Computed values

LiCa2Ge3 [Pnnm], (010) surface by r²SCAN => r2SCAN-calculated energy of nondissociative adsorption of NH3 -0.77 eV
HgSi2O4 [Imma] by HSE06 => cell volume per atom 16.4 Å³/atom
IrNbMoO6 [P42nm] by r2SCAN+rVV10 => ΔH_f -2.01 eV per atom
RaPb2TeSe2 [P-3m1], (01-12) facet by r2SCAN+rVV10 => E_vac − E_VBM 4.48 eV
LiCr4N5 [I4/m] by r²SCAN => ΔH_f -0.74 eV per atom
Ca3PI3 [I4132], (100) surface by r²SCAN => E_vac − E_VBM 4.85 eV
Ir13Al12Si16 [Pm-3m] by r²SCAN => computed band gap E_g 0.00 eV
Y2Ti3O9 [Pnma] by r²SCAN => density ρ 4.71 g/cm3, decomposition energy ΔE_d (compound minus competing phases) 52 meV/atom, cohesive energy of the solid 6.95 eV per atom